Calculated properties

Q: What does DFT-HSE06 give for ZnMgS2 (space group No. 160)?
A: The E_form is -1.26 eV per atom.

Task: estimate the DFT-r2SCAN result for Al2Cu2Pt5Rh (space group No. 38).
Answer: E_form -0.59 eV per atom

Q: What does r2SCAN+rVV10 give for ZnSbO3Cl (space group No. 148)?
A: The E_form is -1.42 eV per atom.

Q: What does rev-vdW-DF2 give for Nb2Au (space group P4/nmm)?
A: The E_form is -0.12 eV per atom.

Q: What does r2SCAN+rVV10 give for Li29MgZnO(CN2)15(NH2) (space group No. 8)?
A: The E_form is -0.77 eV per atom.

Q: What does HSE06+D3 give for InPbF7 (space group No. 59)?
A: The E_form is -2.16 eV per atom.

Q: What does DFT-r2SCAN give for HfZrTiSi4SbSe (space group Pmm2)?
A: The E_form is -0.70 eV per atom.

Q: What does DFT-r2SCAN give for TiGaScZnO6 (space group No. 11)?
A: The E_form is -2.74 eV per atom.

Q: What does vdW-DF-cx give for WMoTe4 (space group Pmmn)?
A: The E_form is -0.15 eV per atom.

Q: What does HSEsol give for TcW7Lu15PbO48 (space group No. 1)?
A: The E_form is -3.01 eV per atom.

Q: What does DFT-r2SCAN give for Co7Fe3 (space group No. 123)?
A: The E_form is -0.12 eV per atom.

Q: What does DFT-r2SCAN give for ThCr4La11N20 (space group No. 5)?
A: The E_form is -1.42 eV per atom.

Q: What does DFT-HSE06 give for GaAgSeS (space group No. 9)?
A: The E_form is -0.61 eV per atom.

Task: estimate the DFT-r2SCAN result for Sn2Zn3O7 (space group No. 36).
Answer: E_form -1.70 eV per atom

Task: estimate the DFT-r2SCAN result for Tl2Zr3N2 (space group No. 164).
Answer: E_form -1.12 eV per atom

Q: What does DFT-r2SCAN give for MoMn3CoN5 (space group No. 36)?
A: The E_form is -0.45 eV per atom.

Task: estimate the r2SCAN+rVV10 result for NaMo3Se3 (space group P63/m).
Answer: E_form -0.74 eV per atom

Q: What does r2SCAN+rVV10 give for pašavaite (Pb2Pd3Te2)?
A: The E_form is -0.40 eV per atom.

Task: estimate the DFT-r2SCAN result for K6O5H4 (space group No. 186).
Answer: E_form -1.32 eV per atom

Task: estimate the r2SCAN+rVV10 result for CaTe2 (space group No. 58).
Answer: E_form -1.16 eV per atom

Q: What does r2SCAN+rVV10 give for BiBa3O5 (space group No. 12)?
A: The E_form is -2.40 eV per atom.

Task: estimate the DFT-r2SCAN result for Nb2Ge (space group No. 189).
Answer: E_form -0.40 eV per atom

Task: estimate the BEEF-vdW result for Al26Ni9Li12Si (space group No. 164).
Answer: E_form -0.34 eV per atom

Q: What does DFT-r2SCAN give for Cu2BiSr4RbO8 (space group No. 2)?
A: The E_form is -2.07 eV per atom.